Computed values

1. anatase TiO2:Be (1 Be replacing Ti, 1 O vacancy, 12-formula-unit cell), most stable configuration found, fully relaxed cell, Cm symmetry, parent anatase axes a ≤ b: PBEsol on r²SCAN+rVV10 geometries (remark: this method missed its lab check) aa component of the electronic dielectric tensor 6.15, clamped-ion permittivity along the b axis 5.94, optical permittivity ε∞ along c 5.74
2. BaSnO3 (perovskite), (001)-oriented film under -1% biaxial strain, space group P4/mmm, pseudocubic setting with a ≤ b: PBEsol on r²SCAN+rVV10 geometries (remark: this method missed its lab check; functionals give different space groups) aa component of the electronic dielectric tensor 4.84, clamped-ion permittivity along the b axis 4.84, optical permittivity ε∞ along c 4.88
3. Sr-site-substituted SrTiO3 in the perovskite structure (1 Zn per 8 f.u.), stress-free, space group Amm2, pseudocubic axes a ≤ b ≤ c: PBEsol (remark: the same calculation in PBEsol on the r2SCAN+rVV10 structure missed its lab check) aa component of the electronic dielectric tensor 6.17, clamped-ion permittivity along the b axis 5.75, optical permittivity ε∞ along c 5.75
4. Ruddlesden-Popper Sr2TiO4 with 1 Sn for Ti in 4 formula units, stress-free, space group P4/m, the ideal Ruddlesden-Popper cell's axes a ≤ b: PBEsol on r²SCAN+rVV10 geometries (remark: this method missed its lab check) aa component of the electronic dielectric tensor 4.74, clamped-ion permittivity along the b axis 4.74, optical permittivity ε∞ along c 4.61
5. periodically repeated stack of (001)-oriented TiO2 and GeO2 layers on a common anatase lattice, alternating 3 and 1 cation layers, stress-free, space group P-4m2, axes of the ideal anatase cell with a ≤ b: PBEsol (remark: the same calculation in PBEsol on the r2SCAN+rVV10 structure missed its lab check) aa component of the electronic dielectric tensor 6.08, clamped-ion permittivity along the b axis 6.08, optical permittivity ε∞ along c 5.80
6. perovskite BaTiO3, (111) film at 0% biaxial strain, space group Cm, pseudocubic axes a ≤ b ≤ c: PBEsol (remark: the same calculation in PBEsol on the r2SCAN+rVV10 structure missed its lab check; functionals give different space groups) aa component of the electronic dielectric tensor 6.06, clamped-ion permittivity along the b axis 5.98, optical permittivity ε∞ along c 6.00
7. anatase-type TiO2 with Si occupying 3 of the Ti sites in 8 formula units, space group P2, single quasi-random configuration, relaxed stress-free cell, referred to ideal anatase axes with a ≤ b: PBEsol (remark: the same calculation in PBEsol on the r2SCAN+rVV10 structure missed its lab check) aa component of the electronic dielectric tensor 5.47, clamped-ion permittivity along the b axis 5.47, optical permittivity ε∞ along c 5.48
8. TiO2:Mg,Sb (rutile, 1 Mg_Ti + 2 Sb_Ti in 8 f.u.), Imm2 symmetry, lowest in energy of the configurations tested, relaxed at zero stress, axes as in ideal rutile (a ≤ b): PBEsol on r²SCAN+rVV10 geometries (remark: this method missed its lab check) aa component of the electronic dielectric tensor 5.67, clamped-ion permittivity along the b axis 5.67, optical permittivity ε∞ along c 6.33
9. SrZrO3 (perovskite), (001)-oriented film under -1% biaxial strain, space group P21/m, pseudocubic setting with a ≤ b: LDA (remark: the same calculation in PBEsol on the r2SCAN+rVV10 structure missed its lab check) aa component of the electronic dielectric tensor 4.67, clamped-ion permittivity along the b axis 4.64, optical permittivity ε∞ along c 4.68
10. SrSnO3 (perovskite), (001) thin film at a biaxial misfit strain of 0%, Pnma symmetry, a ≤ b in pseudocubic notation: PBEsol (remark: the same calculation in PBEsol on the r2SCAN+rVV10 structure missed its lab check) aa component of the electronic dielectric tensor 4.49, clamped-ion permittivity along the b axis 4.48, optical permittivity ε∞ along c 4.49
11. anatase TiO2 with 4 Al for Ti and 2 O vacancies in 12 formula units, lowest arrangement found, stress-free, space group C2/c, the ideal anatase cell's axes a ≤ b: LDA (remark: the same calculation in PBEsol on the r2SCAN+rVV10 structure missed its lab check) aa component of the electronic dielectric tensor 4.80, clamped-ion permittivity along the b axis 4.69, optical permittivity ε∞ along c 5.00
12. rutile-phase TiO2 with 1 substitutional Si on the Ti sublattice per 8-formula-unit supercell, (110) film coherently strained to IrO2, space group Cm, axes of the ideal rutile cell with a ≤ b: LDA (remark: the same calculation in PBEsol on the r2SCAN+rVV10 structure missed its lab check; for one orientation of the dopants) aa component of the electronic dielectric tensor 6.92, clamped-ion permittivity along the b axis 6.92, optical permittivity ε∞ along c 6.96
13. (111)-oriented SrTiO3/CaTiO3 perovskite superlattice, 1 and 1 cation planes in turn, stress-free, space group Pmn21, pseudocubic axes a ≤ b ≤ c: PBEsol on r²SCAN+rVV10 geometries (remark: this method missed its lab check) aa component of the electronic dielectric tensor 6.30, clamped-ion permittivity along the b axis 6.22, optical permittivity ε∞ along c 6.22
14. (110)-oriented SrTiO3/LaAlO3 perovskite superlattice, period of 2 + 2 cation planes, relaxed to zero stress, P2/m symmetry, axes apc ≤ bpc: LDA (remark: the same calculation in PBEsol on the r2SCAN+rVV10 structure missed its lab check) aa component of the electronic dielectric tensor 5.34, clamped-ion permittivity along the b axis 5.42, optical permittivity ε∞ along c 5.41
15. anatase TiO2 co-doped with 1 Y and 1 Ta on Ti sites per 8 formula units, lowest in energy of the arrangements tried, cell shape and volume relaxed, space group P1, parent anatase cell axes with a ≤ b: PBEsol on r²SCAN+rVV10 geometries (remark: this method missed its lab check) aa component of the electronic dielectric tensor 6.14, clamped-ion permittivity along the b axis 5.95, optical permittivity ε∞ along c 5.45
16. rock-salt MgO with 1 Ca for Mg in 16 formula units, stress-free, space group Im-3m, pseudocubic axes a ≤ b ≤ c: PBEsol (remark: the same calculation in PBEsol on the r2SCAN+rVV10 structure missed its lab check) aa component of the electronic dielectric tensor 3.26, clamped-ion permittivity along the b axis 3.26, optical permittivity ε∞ along c 3.26